Computed values

| Formula | Case | Functional | Remark | Share of the assigned vibration in the band [%] |
|---|---|---|---|---|
| α-cristobalite SiO₂(101) slab bearing 4.9 single silanols (≡Si-OH) per square nanometer of surface | band of the bend of OH bonded to Si (mixed with the Si-O stretch of OH bonded to Si; one mode per cell) at the reacting site after the step O-MoCl4* + H2S → O-MoCl3(SH)* + HCl (earlier: MoCl5 binds at O-H and loses Cl as HCl), 1.6 nm² cell | r2SCAN+rVV10 | the product may have lower forms | 67 |
| aminated monoclinic-phase HfO₂(001) surface with 3.8 nm⁻² bridging NH₂ plus 3.8 nm⁻² bridging OH | band of the twist of NH2 bonded to two Hf (mixed with the wag of NH2 bonded to two Hf; one mode per cell) at the reacting site before the step N-H* + SiMe3(NMe2) → N-SiMe3* + HNMe2, 1.1 nm² cell | r2SCAN+rVV10 | less sure, as it couples to atoms that were held | 69 |
| bare Mo(110) surface | band of the skeletal bend at N bonded to two C and two Mo (the higher in wavenumber of 2 such; one mode per cell) at the reacting site after the step NMe2* → MeN=CH2* + H* (earlier: NMe2 is adsorbed alone), 1.1 nm² cell | r2SCAN+rVV10 | the product may have lower forms | 30 |